Simulation summary

When FeTeS in Pmn2_1, #31 is calculated with r2SCAN, the magnitude of the S quadrupole coupling constant is 17.7 MHz and the frequency of the uppermost S NQR line is 9.09 MHz.
We ran r2SCAN+rVV10 on Rb2Tl3InBr6 in C2/m and found that its magnitude of the In quadrupole coupling constant is 15.1 MHz and its frequency of the uppermost In NQR line is 2.50 MHz.
We ran r2SCAN on LaZn2AlSi in Imm2, #44 and found that its magnitude of the Al quadrupole coupling constant is 6.79 MHz, its frequency of the uppermost Al NQR line is 1.84 MHz, its Vzz(Si) is 0.75 ×10²¹ V/m² and its EFG asymmetry parameter η at the Si site is 0.20.
We ran r2SCAN+U on Ca2HfVO6 in P2_1/c, #14 and found that its magnitude of the Hf quadrupole coupling constant is 1165 MHz, its frequency of the uppermost Hf NQR line is 248 MHz, its Vzz(V) is 7.87 ×10²¹ V/m², its EFG asymmetry parameter η at the V site is 0.10, its magnitude of the V quadrupole coupling constant is 9.90 MHz and its frequency of the uppermost V NQR line is 2.12 MHz.
When Cs2(O2)Br in C2/m, #12 is calculated with r2SCAN+rVV10, the magnitude of the Br quadrupole coupling constant is 3.89 MHz, the frequency of the uppermost Br NQR line is 1.97 MHz, the Vzz(O) is -24.5 ×10²¹ V/m², the EFG asymmetry parameter η at the O site is 0.86, the magnitude of the O quadrupole coupling constant is 15.2 MHz and the frequency of the uppermost O NQR line is 4.11 MHz.
We ran r2SCAN on NbAuGa in P2_1/m, #11 and found that its magnitude of the Ga quadrupole coupling constant is 26.3 MHz and its frequency of the uppermost Ga NQR line is 14.1 MHz.
When ZrTi2NiPd3As4 in Pm is calculated with r2SCAN, the magnitude of the Ni quadrupole coupling constant is 14.4 MHz and the frequency of the uppermost Ni NQR line is 7.24 MHz.
We ran r2SCAN on TiMoNi14 in P4/mmm and found that its magnitude of the Mo quadrupole coupling constant is 0.694 MHz and its frequency of the uppermost Mo NQR line is 0.208 MHz.
When CaPt5B2 in Immm, #71 is calculated with r2SCAN, the magnitude of the B quadrupole coupling constant is 1.48 MHz and the frequency of the uppermost B NQR line is 0.751 MHz.
We ran r2SCAN on Sc3ZrTi2N6 in C2/m and found that its magnitude of the Ti quadrupole coupling constant is 3.44 MHz and its frequency of the uppermost Ti NQR line is 0.735 MHz.
We ran r2SCAN+rVV10 on (C12H10O4N2)Cl2 in C2, #5 and found that its magnitude of the Cl quadrupole coupling constant is 7.66 MHz and its frequency of the uppermost Cl NQR line is 3.93 MHz.
We ran r2SCAN+rVV10 on KHfPS5 in C2/m and found that its magnitude of the Hf quadrupole coupling constant is 646 MHz, its frequency of the uppermost Hf NQR line is 126 MHz, its Vzz(P) is -2.84 ×10²¹ V/m² and its EFG asymmetry parameter η at the P site is 0.90.